Computed values

Within RPA, on RPBE's structures, Ag3Pt2 (0001) (space group R-3m, No. 166) (sites: 2) is found to have an adsorption energy of CO in the RPA of 0.01 eV.
Within RPA, on RPBE's structures, the (001) surface of Zr3CuGa3 (space group C2/m) is found to have an adsorption energy of CO in the RPA of -1.16 eV.
L10 NiFe (101) (space group P4/mmm, No. 123) (sites: 2) was studied in RPA, on RPBE's structures, where its adsorption energy of CO in the RPA equals -0.86 eV.
CdCaO2 (10-14) (space group R-3m, No. 166) (sites: 1) was studied in the study of adsorption in the RPA (on RPBE's orbitals and r2SCAN+rVV10's structures), where its adsorption energy of CO in the RPA equals 0.25 eV.
SnSc3B (100) (space group Pm-3m, No. 221) was studied in RPA, on RPBE's structures, where its adsorption energy of CO in the RPA equals -1.59 eV.
Within RPA, on RPBE's structures, Zr9O2N4 (0001) (space group P-3c1, No. 165) is found to have an adsorption energy of CO in the RPA of -2.28 eV.
Within RPA, on RPBE's structures, AlBe2Ru2 (100) (space group P4/mbm, No. 127) is found to have an adsorption energy of CO in the RPA of -2.00 eV.
NiLi2Si (111) (space group F-43m, No. 216) (sites: 1) was studied in RPA, on RPBE's structures, where its adsorption energy of CO in the RPA equals -1.19 eV.
Hf4N (010) (space group Pmna, No. 53) (sites: 2) was studied in RPA, on RPBE's structures, where its adsorption energy of CO in the RPA equals -2.76 eV.
Within the study of adsorption in the RPA (on RPBE's orbitals and r2SCAN+U's structures), the (10-10) surface of wurtzite ZnO (space group P63mc) (sites: 1) is found to have an adsorption energy of CO in the RPA of -0.31 eV.
Within RPA, on RPBE's structures, Cu4SrP3 (001) (space group P4/mmm, No. 123) is found to have an adsorption energy of CO in the RPA of -0.23 eV.
RuMgGe (001) (space group P4/nmm, No. 129) was studied in RPA, on RPBE's structures, where its adsorption energy of CO in the RPA equals -0.44 eV.
AlZr5Sb3 (10-10) (space group P6_3/mcm, No. 193) was studied in RPA, on RPBE's structures, where its adsorption energy of CO in the RPA equals -1.75 eV.
Ti2Zr2N3 (31-1) (space group C2/m, No. 12) was studied in RPA, on RPBE's structures, where its adsorption energy of CO in the RPA equals -1.54 eV.
MoW8 (110) (space group I4/mmm, No. 139) (sites: 2) was studied in RPA, on RPBE's structures, where its adsorption energy of CO in the RPA equals -1.55 eV.
Within RPA, on RPBE's structures, AlTa (010) (space group Cmmm, No. 65) is found to have an adsorption energy of CO in the RPA of -1.56 eV.